First-principles data

Ca₂TiSnO₆ (P4/mmm) (P = 4 GPa) was studied in PBEsol, where its calculated band gap equals 3.08 eV. BiScO₃ (R3̄c) was studied in r2SCANh, where its calculated band gap equals 2.97 eV.